First-principles data

Crystal & Case & Method & Remark & ¹⁷O quadrupolar coupling constant C_Q [MHz] & Quadrupole asymmetry parameter η \\
\hline
InGaZnO4 in the amorphous state & O atom (bonded to 1 In and 3 Zn; 3.71 Å from the defect) at interstitial H (charge +1; as a hydroxyl; nearest metals Ga at 2.3 Å, Ga at 2.4 Å, Zn at 2.6 Å, Zn at 2.6 Å and Ga at 2.9 Å) & r2SCAN & such values missed their lab check; a learned potential made the glass & 2.72 & 0.27 \\